DD-PBE0 on HSE06 geometries gives Al-site Sr (Sr<sub>Al</sub>) in w-AlN (charge +1, spin 1, about Cs symmetry, nucleus: Sr with 5 N at 2.28 to 2.90 Å, part of the defect, 2.3 Å from the atom with the most spin) a nuclear quadrupole coupling constant of ⁸⁷Sr of -73.5 MHz and a Voronoi spin population of the atom of 0.106 electrons.
r2SCAN on HSE06 geometries predicts that the Sr–S complex (Sr<sub>Hf</sub>–S<sub>O</sub>) in monoclinic HfO<sub>2</sub> (charge -1, spin 1/2, on the O site with 3 Hf at a mean 2.08 Å, about C1 symmetry, nucleus: Sr with 6 O at 2.27 to 2.47 Å and 1 S at 2.92 Å, part of the defect, 2.92 Å from the atom with the most spin) (remark: this charge is never the stable one) has a nuclear quadrupole coupling constant of ⁸⁷Sr of 67.5 MHz and a Voronoi spin population of the atom of 0.018 electrons.